crystal	symmetry	method	remark	result
Al$_5$Ti$_3$	P4/mmm, tetragonal	LDA	doubtful: it includes the strain energy of another functional's geometry	energy of formation -0.3 eV per atom
Cu$_2$F$_6$Te	P$\bar{3}$1m, trigonal	r2SCAN	-	volume 13 Å³ per atom
AlFe$_2$V	Fm$\bar{3}$m, cubic	PET-OMat-S (machine-learned potential)	-	volume 12 Å³ per atom
CaIrCuZn	R3m	PBEsol	-	elastic Debye temperature 250.7 K